Computed values

magnesium germanium arsenide [I-42d] was studied in the study of doping limits (r2SCAN, against HSE06's band edges), where its n-type dopability limit below the conduction-band minimum (CBM) equals 0.09 eV and its EF − EV at the p-type doping limit equals 0.14 eV. Y2Ni3Si5 [Ibam] was studied in r2SCAN, where its net magnetization equals 0.00 μB per atom. Cu8As(301) surface [I4/mmm] was studied in RPBE (remark: on (301), next to Cu, at a higher saddle than the lowest, with the bond at 1.75 Å), where its transition-state energy ETS for dissociative adsorption of O2 with the RPBE functional equals -0.128 eV. Within r2SCAN, Mn3B2 [P4/mbm] is found to have an E_form of -0.30 eV per atom. Ba3Ga2O6 [Ccce] was studied in r2SCAN, where its density ρ equals 6.07 g/cm³, its ΔE vs. competing phases equals 65 meV/atom and its cohesive energy (E_coh) equals 5.18 eV per atom. The (011) surface of Sn15CH64 [P1] was studied in r2SCAN+rVV10, where its surface energy equals 0.09 J/m². Ti8CO4(100) surface [P-4m2] was studied in the study of adsorption in BEEF-vdW (on RPBE's structures), where its BEEF-vdW ensemble spread of the H* binding energy equals 0.12 eV. Within HSE06, Pb8CrTi7O24 [Pm-3m] is found to have a volume per atom of 12.0 Å³/atom. Within HSE06, BaGaAlTe4 [P4/nbm] is found to have a calculated minimum direct energy gap of 1.58 eV. In experiments on Cu2HgSnSe4 (I-42m), the band gap is 0.17 eV (stannite, 300 K, direct). stannite Cu2HgSnSe4 was studied in HSE06, where its calculated energy band gap equals 0.32 eV. Within r2SCANh, Y16Zn7SnS32 [P-43m] is found to have a calculated energy band gap of 1.45 eV. Hf2TiN [Immm] was studied in PBEsol, where its density ρ equals 10.95 g/cm³, its ΔE vs. competing phases equals 51 meV/atom and its density of states at the Fermi energy equals 0.56 per eV per atom.